Relaxed structures from a DFT study of these cases:
- an N dangling bond (backed by two Ga and one Al) with Se in place of the N near the interface of SiO2 on the polar faces of Al0.25Ga0.75N
- an N dangling bond (backed by two Ga and one Al) near the interface of SiO2 on the polar faces of Al0.25Ga0.75N

They can include metastable forms and reference structures, such as a clean host or a free molecule. Learned potentials proposed many of the starting structures, and made any amorphous part.

A periodic cell (Al20Ga59H5N74O73SeSi33, charge +2), relaxed in HSE06:
265
Lattice="11.4786 0 0 -0.4415 11.4701 0 0.8757 -0.6175 24.9292" pbc="T T T"
N 2.278 8.854 0.419
N 8.501 7.178 0.473
N 9.337 4.147 0.639
N 4.652 11.05 0.587
N 6.212 4.887 0.715
N 3.271 5.708 0.66
N 0.154 6.435 0.657
N 5.431 7.939 0.676
N 7.803 10.313 0.84
N 1.941 0.373 0.927
N 10.368 1.115 0.943
N 7.264 1.881 0.864
N 4.247 2.619 0.943
N 10.771 9.569 0.861
Ga 7.98 5.428 1.238
Ga 1.911 7.027 1.25
Ga 10.277 7.729 1.241
Ga 4.102 9.294 1.21
Ga 10.954 4.817 1.346
Ga 7.223 8.509 1.312
Al 1.066 10.016 1.349
Ga 6.815 0.067 1.368
Ga 3.826 0.807 1.395
Ga 9.012 2.395 1.444
Ga 3.043 3.96 1.415
Al 5.023 6.192 1.352
Al 0.58 1.496 1.543
Ga 5.991 3.163 1.512
Al 9.478 10.82 1.475
N 11.177 4.666 3.223
N 8.041 5.441 3.218
N 5.007 6.207 3.247
N 1.976 7.004 3.222
N 10.282 7.707 3.202
N 4.112 9.217 3.207
N 1.111 9.969 3.23
N 6.789 0.077 3.305
N 3.749 0.837 3.322
N 0.641 1.627 3.34
N 2.82 3.973 3.296
N 7.168 8.475 3.251
N 9.456 10.785 3.326
N 8.987 2.395 3.358
N 5.931 3.2 3.41
Ga 1.981 0.302 3.929
Ga 1.045 3.429 3.933
Ga 9.382 4.199 3.944
Al 6.326 4.973 3.929
Al 3.269 5.748 3.898
Ga 0.178 6.48 3.878
Ga 8.517 7.213 3.905
Al 5.43 7.978 3.869
Al 2.401 8.743 3.9
Ga 10.788 9.484 3.898
Ga 7.665 10.259 3.944
Ga 10.318 1.107 3.975
Ga 7.218 1.857 3.995
Ga 4.155 2.635 3.973
Ga 4.599 10.993 3.952
N 1.95 0.33 5.841
N 1.007 3.439 5.846
N 6.336 4.968 5.81
N 3.239 5.74 5.784
N 0.195 6.436 5.827
N 8.534 7.237 5.841
N 5.423 8.015 5.769
N 2.416 8.725 5.807
N 10.786 9.5 5.822
N 10.331 1.103 5.879
N 7.202 1.83 5.91
N 4.124 2.644 5.885
N 9.454 4.208 5.864
N 7.635 10.299 5.88
N 4.612 10.995 5.894
Al 1.939 6.969 6.426
Al 6.778 0.076 6.51
Ga 3.714 0.831 6.505
Ga 0.63 1.617 6.494
Ga 8.991 2.389 6.482
Ga 5.91 3.184 6.508
Ga 2.789 3.953 6.469
Al 11.196 4.687 6.462
Ga 8.087 5.46 6.531
Ga 5.019 6.239 6.511
Ga 10.312 7.731 6.478
Ga 7.182 8.495 6.513
Al 4.154 9.239 6.47
Ga 1.068 10.016 6.484
Ga 9.442 10.766 6.478
N 11.197 4.657 8.332
N 1.94 6.95 8.312
N 6.772 0.098 8.391
N 3.685 0.878 8.438
N 0.663 1.571 8.419
N 8.989 2.376 8.383
N 5.876 3.22 8.444
N 2.819 3.911 8.387
N 10.291 7.76 8.409
N 4.189 9.222 8.369
N 1.081 10.084 8.429
N 9.453 10.756 8.396
N 8.046 5.435 8.467
N 5.068 6.237 8.489
N 7.146 8.471 8.462
Ga 2.392 8.745 8.934
Ga 10.321 1.091 8.993
Ga 7.218 1.901 9.042
Al 4.126 2.669 8.955
Ga 9.429 4.158 9.03
Ga 3.283 5.678 9.043
Ga 0.134 6.453 8.953
Ga 7.671 10.273 9.022
Ga 4.572 11.032 9.046
Al 1.97 0.361 9.07
Ga 1.042 3.382 9.054
Al 6.329 4.944 9.147
Ga 8.527 7.231 9.118
Ga 10.792 9.528 9.103
Al 5.433 7.998 9.163
N 4.095 2.721 10.782
N 10.31 1.107 10.884
N 9.443 4.097 10.931
N 0.168 6.478 10.867
N 2.369 8.674 10.859
N 7.708 10.284 10.929
N 2.007 0.382 11.009
N 7.263 1.908 10.98
N 0.999 3.3 10.987
N 3.211 5.715 11.013
N 8.546 7.235 11.048
N 4.54 11.017 11.02
N 6.323 4.925 11.098
N 5.354 8.07 11.141
N 10.843 9.574 11.089
Al 1.884 6.943 11.207
Ga 6.805 0.103 11.529
Ga 3.819 0.999 11.529
Ga 11.205 4.663 11.535
Al 0.559 1.528 11.57
Al 9.033 2.361 11.561
Ga 5.827 3.075 11.587
Ga 1.195 10.045 11.6
Ga 9.445 10.824 11.572
Ga 2.757 3.884 11.657
Ga 8.169 5.399 11.67
Ga 7.228 8.533 11.693
Al 3.953 9.327 11.658
Ga 4.981 6.209 11.805
Ga 10.343 7.73 11.75
O 5.06 1.969 13.031
O 2.673 9.738 13.103
O 11.717 0.923 13.176
O 9.328 2.125 13.246
H 2.808 3.78 13.178
O 6.94 -0.079 13.295
O 11.388 5.144 13.263
H 10.556 7.841 13.267
O 8.701 5.238 13.378
O 7.532 8.909 13.455
O 4.97 6.041 13.625
O 9.085 11.031 13.72
Si 10.305 1.071 13.959
Si 7.5 10.4 14.042
Si 10.085 5.229 14.195
Si 5.193 2.26 14.646
O 3.251 7.685 14.613
Si 2.996 9.267 14.679
O 6.368 3.399 14.77
O 4.387 10.026 14.91
Si 4.123 6.352 14.96
O 3.722 2.704 15.145
O 10.164 3.993 15.224
O 2.99 5.216 15.24
O 10.085 6.544 15.173
O 10.632 1.447 15.491
O 5.597 1 15.556
O 6.917 10.466 15.56
O 1.151 3.221 15.69
Si 2.681 3.737 15.82
O 1.878 9.544 15.812
Si 5.369 10.903 15.846
O 7.737 5.585 15.887
Si 11.066 2.94 16.014
Si 7.107 4.071 16.059
O 5.025 6.584 16.326
Si 8.932 6.659 16.281
O 8.628 8.257 16.521
O 10.911 9.643 16.642
O 8.124 3.015 16.736
O 5.91 4.272 17.136
Si 0.959 9.391 17.149
Si 9.463 9.384 17.342
O 4.884 10.556 17.343
O 2.963 3.778 17.391
O 10.612 3.044 17.577
O 8.607 10.735 17.631
Si 5.574 5.767 17.65
O 9.448 6.172 17.738
O 1.085 7.943 17.916
Si 9.055 2.965 18.069
O 1.417 10.541 18.223
O 6.9 6.275 18.487
Si 3.123 4.611 18.737
O 4.374 5.639 18.719
O 9.877 8.913 18.845
Si 5.37 -0.466 18.888
Si 8.461 0.038 18.948
O 8.852 1.589 18.87
Si 8.407 5.771 18.909
O 1.818 5.537 18.982
O 4.485 0.884 19.106
O 8.569 4.162 19.068
O 6.891 -0.087 19.177
Si 1.378 7.062 19.265
Si 1.67 -0.371 19.737
O 3.391 3.433 19.807
O 4.438 9.734 19.799
O 2.094 1.175 19.97
Si 3.577 1.854 20.04
O 2.595 7.799 20.04
Si 9.943 9.853 20.166
O 11.183 10.88 20.19
O 8.885 6.496 20.274
O 11.571 6.898 20.266
O 8.653 10.796 20.265
Si 3.248 9.112 20.7
O 2.124 10.267 20.797
Si 10.167 7.144 21.01
O 10.026 8.731 21.312
O 4.309 1.878 21.493
O 5.811 -0.245 22.091
O 3.597 8.695 22.26
Si 5.267 1.176 22.547
O 10.099 6.485 22.538
O 5.298 4.184 23.191
O 11.413 4.383 23.242
O 2.73 4.949 23.218
O 6.191 8.666 23.155
O 10.327 1.967 23.29
O 8.741 4.061 23.328
O 1.416 7.461 23.286
O 6.435 1.957 23.354
O 7.42 6.261 23.398
O 4.73 6.65 23.532
Si 2.632 8.453 23.538
Ga 6.072 10.399 23.511
O 8.26 -0.532 23.585
Ga 1.113 5.696 23.587
O 8.744 8.342 23.568
O 1.942 9.968 23.634
O 10.38 10.343 23.62
O 4.158 0.676 23.731
Si 10.186 3.5 23.733
Ga 6.979 3.738 23.679
Si 8.972 6.762 23.653
O 1.614 1.05 23.804
Si 4.196 5.144 23.765
Si 6.191 7.266 23.826
Ga 11.175 0.582 23.935
Si 8.892 9.854 24.002
Si 2.837 -0.073 24.141
Se 1.976 2.702 24.651
H 8.09 1.24 24.77
H 11.605 9.045 24.77
H 5.243 2.013 24.859
